First-principles data

Nb2 O10 Ta1 V1 (Pm)
functional: vdW-DF2
remark: doubtful: it relaxed to a cell whose proportions differ from the given one's by over 8%
electron band mass: 2.06 m₀

Mo1 O10 V2 W1 (P-4), atomically thin sheet, 1 ML
functional: PBE
remark: doubtful: it includes the strain energy of another functional's geometry
formation energy from the elements: -2.14 eV atom⁻¹

ordered Ge1.5Si1.5N4 (Imm2), neutral Va_N (site 3 of 4), 28-atom supercell, referenced to the pure elements
functional: LDA
remark: doubtful: it includes the strain energy of another functional's geometry
formation energy E_f: 4.62 eV

Mg2CdZnO4 (P4mm), Cu substituting for Zn, 1 in 4
functional: PBE
cell parameter a: 3.107 Å
c lattice constant: 9.266 Å
avg. dopant–NN distance (5 neighbors): 2.174 Å
relative change in mean atomic volume: 1.343 %

ordered Sn0.5Ge0.5S2 (P2/m), atomically thin sheet, 1 ML
functional: r2SCAN
CBM depth below vacuum: 5.53 eV

Ge1 Sc2 Se2 Te2 (100) surface (Imm2), d_slab = 8.6 Å
functional: PBE
E_surf: 0.21 J m⁻²

B27 TiSi, As_Si, 1 out of 16
functional: PET-OMAD-S (machine-learned potential)
energy of substitution: 0.28 eV

O4 Si1 Ti1 (Cmmm)
functional: PBEsol
remark: doubtful
lowest optical-branch frequency at the BZ center (negative for an imaginary mode): 109.4 1/cm
relative permittivity ε_r (electronic contribution, averaged over directions): 5.744
zero-frequency electronic refractive index (directional average): 2.397

wurtzite ZnS (P63mc), Br substituting for S, 1 in 18
functional: PBEsol
energy of substitution: 2.09 eV

Ba1 Mn2 Sb2 (I4/mmm)
functional: PBE
remark: not the ground state
formation energy from the elements: -0.36 eV atom⁻¹

Bi3 Sr1, (111)-cut slab, with a thickness of about 12 Å
functional: PBEsol
electron work function: 3.74 eV

Si4CGe3 (Cm), (010) surface, 7.3 Å film
functional: LDA
electron work function: 4.94 eV

Cu3Ni3Se5S (P3m1)
functional: SevenNet-l3i5 (machine-learned potential)
isotropic shear modulus μ (Hill approximation): 6.73 GPa
E_VRH: 19.61 GPa
elastic constant C11: 90.25 GPa
elastic constant C12: 83.31 GPa
elastic constant C13: 49.61 GPa
elastic constant C33: 120.8 GPa

ordered Zr0.5Ti0.5O2 (I-4m2)
functional: rigid-ion Morse (force field)
atomic volume: 12.9 Å^3/atom

Bi3 Ga3 In1 P1 (R3m)
functional: PBE
D(E) averaged from about 0.4 eV below to about 0.4 eV above E_F: 0.170 states/eV per atom

ordered Mg0.5Zn0.5O (P-4m2), Fe_Zn, 1 out of 8
functional: PBE
net μ_spin per cell: 4.074 Bohr magnetons
largest local spin magnetic moment μ_spin: 3.520 Bohr magnetons